When Rh2PbAs in Pmc21 is calculated with r²SCAN+SOC (remark: doubtful: it includes the strain energy of another functional's geometry), the formation energy is -0.3 eV atom⁻¹.
When tetragonal LiNbPt2 in P4/mmm, #123 is calculated with DFT (PBEsol), the formation energy is -0.6 eV atom⁻¹.